Simulation summary

We ran r²SCAN+rVV10//rev-vdW-DF2 on BH₃* → BH₂* + H* on Rh(111) precovered with 4.0 Cl/nm² (1.01 nm² cell) (remark: the same calculation in rev-vdW-DF2 missed its lab check on clean surfaces' barriers; any barrier to entering the layer is left out; the slab's lower magnetic state isn't used) and found that its apparent activation barrier, referenced to the gas-phase reactant is -2.54 eV.
When the Σ3 (111)[1-10] symmetric tilt grain boundary in fluorite CoSi2 is calculated with GGA-PBEsol (remark: not checked against measurements; may include another fault beside the boundary; a lower structure may exist), the γ_GB is 0.805 J/m^2.
We ran r²SCAN-D4//ωB97X-D3(BJ) on the gas-phase ion-pair formation e⁻ + GeCl2(PMe3) → GeCl(PMe3)⁺ + Cl⁻ + e⁻ (remark: not checked against measurements) and found that its thermochemical threshold E_th(0 K) is 6.53 eV.
We ran r²SCAN on monoclinic β-Ga₂O₃ (C2/m) with 2.5% of the Ga atoms replaced by Sn (9.5×10²⁰ cm⁻³) (periodic array of neutral dopants, site beside 6 O, at the undoped r2SCAN lattice, no spin-orbit coupling) (remark: the same calculation in HSE06 missed its lab check) and found that its Fermi energy referenced to the VBM is 3.939 eV, its doping-induced increase in optical bandgap is 0.981 eV, its optical (conductivity) effective mass of electrons is 0.428 m_0 and its plasma energy E_p without background dielectric screening is 1.75 eV.
When the Si_In–Mg_In center in bixbyite In₂O₃ (charge 0, on the In site with 6 O at 2.13 to 2.23 Å) is calculated with r²SCAN (remark: such values missed their lab check), the ΔE_B(O 1s) w.r.t. perfect bulk (initial-state approx., 1 atom, 1.1 Å from defect center) is -0.27 eV, the ΔE_B(O 1s) w.r.t. perfect bulk (initial-state approx., 1 atom, 2.4 Å from defect center) is -0.38 eV, the ΔE_B(O 1s) w.r.t. perfect bulk (initial-state approx., 1 atom, 2.5 Å from defect center) is 0.38 eV, the ΔE_B(O 1s) w.r.t. perfect bulk (initial-state approx., 1 atom, 2.6 Å from defect center) is 0.39 eV, the initial-state O 1s core-level binding-energy shift relative to the perfect crystal (single atom 2.7 Å from the defect center, lower value of the 2 inequivalent sites at that distance) is -0.44 eV and the initial-state ΔE_B(O 1s) w.r.t. perfect crystal (one atom at r = 2.7 Å from defect center, higher-valued of 2 site types at this r) is -0.27 eV.
We ran optB88-vdW//rev-vdW-DF2 on *SiCl₂OCH(CH₂N(CH₃)₂)(CH₃) dissociation to *dmap + *SiCl₂ on the Si termination of NiSi₂(111) (dmap: 1-dimethylamino-2-propoxide) (remark: not checked against measurements) and found that its reaction energy relative to isolated adsorbed species, without coadsorbate interactions is 0.29 eV.
When the isolated neutral Co–Cu diatomic system (lowest electronic state found, relative to the separate atoms) is calculated with scalar-relativistic LDA (remark: not checked against measurements), the energy relative to the separated atoms at R = 2 Å is -2.551 eV.
When an O atom (neighbours Zn at 1.98 Å (which has 4 O), In at 2.04 Å (4 O), In at 2.16 Å (5 O), Zn at 2.17 Å (5 O)) in amorphous In-Ga-Zn oxide (In:Ga:Zn = 2:1:2) (defect-free, quenched sample 1, rearranged to a lower form, 1 eV broadening, energy scale calibrated to ZnO's measured peak) is calculated with r²SCAN with half a core hole (remark: such values missed their lab check; a learned potential made the glass), the O K-edge absorption onset at a cross section of 0.25 Mb is 531.49 eV, the spectral centroid E_c of the oxygen K-edge absorption in the range 528 to 548 eV is 538.64 eV, the position of the 1st of 2 absorption peaks at the O K edge is 533.0 eV and the O K-edge XAS peak position (peak 2 of 2) is 535.6 eV.
When an O atom (bonded to 2 In and 2 Ga; 3.35 Å from the defect) at interstitial H (charge -1; as a hydroxyl; nearest metals Ga at 2.6 Å, In at 2.6 Å, In at 2.6 Å, In at 2.7 Å and In at 3.2 Å) in amorphous In-Ga oxide (In:Ga = 1:1) is calculated with r²SCAN (remark: such values missed their lab check; a learned potential made the glass; it may ionize in a larger cell; metals trap two of the electrons, and in HSE06 such forms are almost never as stable as charge +1), the NQCC C_Q for ¹⁷O is -2.49 MHz and the η_Q is 0.43.
When single Re adatom on a free-standing pristine 1H-NbS₂ monolayer is calculated with RPBE on rev-vdW-DF2 geometries (remark: the same calculation in r2SCAN+rVV10 missed its lab check; a second code binds it more weakly), the E_bind at the most favourable binding site, free-atom reference, positive when bound is 5.61 eV and the energy at the penetration transition state, referenced to the free atom is -2.86 eV.
We ran PBE0-D3(BJ)//ωB97X-D3(BJ) on the dissociative attachment process e + ReF₂ → F + ReF⁻ in the gas phase (remark: not checked against measurements) and found that its thermochemical threshold E_th(0 K) is 4.26 eV.
When an unsupported 8-cation-layer slab model of the rutile (P42/mnm) TiO₂ (110) surface (bare) is calculated with one-shot HSE06 on r²SCAN+rVV10 orbitals and geometries (remark: not checked against measurements; these methods wrongly put other TiO2 phases below rutile), the total energy minus that of the bulk rutile (P42/mnm) phase is 75.7 meV per cation.